Computed values

## bare Cu(111) surface, Zr atom (bonded to 3 N and 5 C) of intact adsorbed ZrCp(NMe2)3, surface coverage 0.67 nm⁻²
PBEsol ΔSCF on r²SCAN+rVV10 geometries results
remark: not checked against measurements; less sure for a transition metal in a compound
core-level Zr 3d5/2 binding-energy shift (relative to Zr bonded to 3 N and 5 C in gaseous ZrCp(NMe2)3, after adding the adsorbate-free surface's work function): 0.33 eV

## baddeleyite-type hafnium(IV) oxide, pair made of Zr at the Hf position and Sc at the Hf position, charge +1, spin 1, about C1 symmetry, nucleus: O with 2 Hf at 2.16 to 2.26 Å and 1 Sc at 2.19 Å, 2.73 Å from the atom with the most spin
PBEsol on HSE06 geometries results
isotropic hyperfine parameter a for ¹⁷O: -14.0 MHz
electron–nuclear dipolar coupling constant T for ¹⁷O (A∥ = A_iso + 2T): -31.3 MHz
¹⁷O NQCC: -6.50 MHz
integrated spin magnetization in the atom's Voronoi volume: 0.581 electrons

## GaN(101̄0) whose top Ga and N atoms carry one NH₂ and one H respectively, after Br has displaced 2.0 NH₂ per nm², surface unit cell of 0.99 nm²
HSE06//r²SCAN+rVV10 results
vacuum level offset between the modified and unmodified surfaces (modified minus unmodified), referenced to the bulk-like region of the slab: 0.87 eV

## protonolysis reaction MoBr₄ + CH₃CH(CH₃)OH → Mo(CH₃CH(CH₃)O)Br₃ + HBr in the gas phase
ωB97M-V//ωB97X-D3(BJ) results
transmission coefficient κ (Eckart tunneling, highest TS, 100 °C): 1
transmission coefficient κ (Eckart tunneling, highest TS, 200 °C): 1
transmission coefficient κ (Eckart tunneling, highest TS, 300 °C): 1
transmission coefficient κ (Eckart tunneling, highest TS, 400 °C): 1

## bare Co(0001) surface, C atom (bonded to H, C and N; one of 2 alike) of intact adsorbed 1,3-dimethylimidazol-2-ylidene, surface coverage 1.19 nm⁻²
r²SCAN on r²SCAN+rVV10 geometries results
remark: the hole is probably overscreened in this small cell; a charge-transfer final state, so the main line may lie higher
QTAIM charge of C in the presence of the core hole, including the hole's charge: -0.83 e
extra electrons in the adsorbate's Bader volumes with the core hole relative to the ground state (overestimate of charge transfer): 0.72

## hafnium zirconate (HfZrO₄) [No. 7], pair made of the O vacancy and Y at the Zr position, O site, 1 Hf + 2 Zr neighbours at a mean 2.11 Å, net moment 0 μB at charge -1 and 1 μB at charge -2, metastable form at charge -1
HISS results
remark: one charge is never the lowest (negative U); the pair isn't bound at some charges; this method missed its lab check
(-/2-) level relative to the valence band maximum: 6.06 eV
(-/2-) level's depth below the conduction band minimum: 0.44 eV

## ZrSiO4 [I41/amd], Al on Si's site next to N on O's site, charge +3, spin 1/2, about C1 symmetry, nucleus: O with 1 Si at 1.63 Å and 2 Zr at 2.12 to 2.34 Å, 2.86 Å from the atom with the most spin
DD-PBE0 on HSE06 geometries results
isotropic hyperfine parameter a for ¹⁷O: -3.88 MHz
electron–nuclear dipolar coupling constant T for ¹⁷O (A∥ = A_iso + 2T): -1.82 MHz
¹⁷O NQCC: -2.99 MHz
integrated spin magnetization in the atom's Voronoi volume: 0.010 electrons

## magnesium monoxide (MgO) [No. 225], Ag at the Mg position, N↑ − N↓ equivalent to 2 μB at q = +1 and 1 μB at q = 0
HISS results
remark: such values missed their lab check
FWHM at 0 K of the luminescence from electron capture by a centre of charge +1: 0.73 eV
emission bandwidth at 0 K for hole capture by a center of charge 0: 0.65 eV